Simulation summary

hR24-tungsten triboride, (10-10) surface, 7.5 Å film
functional: r²SCAN+SOC
surface energy: 3.7 J/m²

Au4Cu4Ge (I4/mmm), (0 0 1) surface, 5.7 Å film
functional: PBEsol
remark: doubtful
density of states within about 0.2 eV of the Fermi level: 0.228 states/eV per atom

SrOs2O6 (P-31m), (10-11) surface, 10.2 Å film
functional: r²SCAN+D3(BJ)
surface energy: 0.9 J/m²

VNbO4 (P2/c)
functional: MACE-MPA-0 (machine-learned potential)
bulk modulus: 176 GPa

Rb2MgMnF6 (P4/mmm), calcium replacing magnesium (CaMg), 1 in 4
functional: PBEsol
remark: not the ground state
substitution energy: -1.0 eV

Zr2S3 (P-31c), tantalum replacing zirconium (TaZr) (site 2 of 3), 1 in 16
functional: GAM
density of states within about 0.4 eV of the Fermi level: 0.473 states/eV per atom

BaCaAsF (P4/nmm)
functional: SevenNet-l3i5+D3(BJ) (machine-learned potential)
volume: 27 Å³ per atom

Hf2CrIr (P4/mmm)
functional: MACE-MPA-0 (machine-learned potential)
bulk modulus: 154 GPa

Sc3RhAl3Si2 (P-62m), (10-10) surface, 17.1 Å film
functional: HSE06
theoretical band gap: 0.0 eV

ScRh3B2 (P6/mmm)
functional: r2SCAN
density of states within about 0.4 eV of the Fermi level: 0.393 states/eV per atom

CaIr2RhAl4 (R-3m), (10-10) surface, 6.1 Å film
functional: r2SCAN
surface energy: 1.6 J/m²

YPdBC (P4/nmm), (100) surface, 5.6 Å film
functional: PBEsol
surface energy: 2.1 J/m²